Simulation summary

| Formula | Space group | Case | Method | Remark | Result |
|---|---|---|---|---|---|
| (01-12)-oriented delafossite AgInO2 surface | R-3m | O-terminated, with AgIn beneath, from the bulk band edges | HSE06 hybrid DFT | - | electron affinity 4.6 eV |
| (0 0 1)-oriented Ca2MoO4 surface | Pbca | O-terminated, with Ca beneath | r2SCAN+U | - | moment within spheres of topmost atoms (Mo) 1.03 μB |
| Cr3PdN | P-4m2 | isolated Bi solute atom | r2SCAN meta-GGA | it replaces Pd | heat of solution at saturation 1.08 eV; change of volume 10.7 Å³ per solute atom |
| Li4WO5 | P-1 | nitrogen on the oxygen site, Wyck. 2i, x/a = 0.17, y/b = 0.81, z/c = 0.57 | r2SCAN with HSE06 band edges | - | emission width at 300 K (electron capture at charge 0) 0.80 eV |
| rutile GeO2 | P42/mnm | vacancy of O next to a vacancy of O | HSE06 hybrid DFT | v_O–v_O(+4) may not be converged | binding energy (positive if they attract) (v_O(+2) + v_O(+2) → v_O–v_O(+4)) -0.57 eV |
| MgZn2S3 | Imm2 | europium on the zinc site | HSE06 hybrid DFT | - | transition level above valence band (+1/0) 0.92 eV; transition level below conduction band (+1/0) 2.77 eV |
| Co2B | I4/mcm | dilute calcium on the cobalt site | r2SCAN meta-GGA | with a chemical potential of 0.0 eV for the replaced atom | heat of solution from its element 3.66 eV |
| Tm4O4(BO3)Cl | P21/c | beryllium on the boron site, in the growth environment that most promotes this defect | r2SCAN with HSE06 band edges | - | formation energy with Fermi level at valence band top (charge +1) 1.45 eV; formation energy with Fermi level at valence band top (charge 0) 2.10 eV; formation energy with Fermi level at valence band top (charge -1) 3.25 eV |